ilmenite-type NiMnO3 (transition: Curie) was studied in r2SCAN linear response, where its spin-wave stiffness by linear response equals 928 meV Å².